{"compound": "PbSe", "space_group": "#63", "system": "2D sheet, 1L", "method": "HSE06@PBE", "remark": "doubtful: the k-points may have missed a band edge, or a crossing of bands", "ionization energy [eV]": 4.80}
{"compound": "GaAl2N3", "space_group": "P3m1", "system": "neutral N vacancy (site 3 of 6), 48-atom cell", "method": "DFT-PBEsol", "mean outward shift of the defect site's first shell of neighbours [Å]": -0.041, "largest shift of a host atom [Å]": 0.136}
{"compound": "(110)-oriented L10 MnGa surface", "system": "11.5 Å thin film", "method": "PET-OMat-S (machine-learned potential)", "surface energy [J/m²]": 1.29}
{"compound": "LiInTe2", "space_group": "#156", "system": "neutral indium-on-lithium antisite, supercell size: 36 atoms", "method": "DFT-PBEsol", "mean outward shift of the defect site's first shell of neighbours [Å]": 0.095, "largest shift of a host atom [Å]": 0.142}
{"compound": "LiC6", "space_group": "P6/mmm", "system": "Mg substituting for Li, under -3% of biaxial strain in the (0001) plane, 1 in 6", "method": "PET-OMAD-S (machine-learned potential)", "substitution energy [eV]": 2.05}
{"compound": "rhombohedral Al4C3", "system": "neutral copper in an interstitial position, C-rich environment, 28 atoms per supercell", "method": "MACE-MPA-0 (machine-learned potential)", "formation energy [eV]": 2.27}
{"compound": "Hf5CN4", "space_group": "R-3m", "system": "neutral Hf vacancy (site 2 of 3), 30-atom cell", "method": "DFT-PBEsol", "mean outward shift of the defect site's first shell of neighbours [Å]": 0.071, "largest shift of a host atom [Å]": 0.072}
{"compound": "(11-20)-oriented InGaAsBi surface", "space_group": "#160", "system": "6.6 Å thin film", "method": "DFT-r2SCAN", "ionization energy [eV]": 4.67}